DFT results

Pt substituting for one Si atom at a depth of 0.4 Å in Si-terminated TaSi₂(10-12) by rev-vdW-DF2 → height of Pt above the clean surface's top atoms -0.23 Å, displacement of Pt from the lattice site 0.17 Å, distance from Pt to the nearest Si 2.57 Å, distance from Pt to the nearest Ta 2.67 Å, Bader charge of Pt -0.95 e, largest displacement of a host atom 0.05 Å
Pt_Ru in RuAl(110) (Al/Ru-terminated, site depth 4.2 Å) by rev-vdW-DF2 → height of Pt above the clean surface's top atoms -4.21 Å, displacement of Pt from the lattice site 0.01 Å, distance from Pt to the nearest Al 2.63 Å, distance from Pt to the nearest Ru 2.97 Å, Bader charge of Pt -2.13 e, largest displacement of a host atom 0.06 Å
Pt substituting for one Al atom at a depth of 4.0 Å in Al-terminated Al₃Ta(110) by rev-vdW-DF2 → height of Pt above the clean surface's top atoms -3.83 Å, displacement of Pt from the lattice site 0.13 Å, distance from Pt to the nearest Ta 2.72 Å, distance from Pt to the nearest Al 2.75 Å, Bader charge of Pt -2.13 e, largest displacement of a host atom 0.15 Å
Pt substituting for one Al atom at a depth of 4.0 Å in Al-terminated Al₃Ti(110), Pt relaxes off the site by rev-vdW-DF2 → height of Pt above the clean surface's top atoms -3.92 Å, displacement of Pt from the lattice site 0.88 Å, distance from Pt to the nearest Al 2.46 Å, distance from Pt to the nearest Ti 2.78 Å, Bader charge of Pt -3.07 e, largest displacement of a host atom 0.23 Å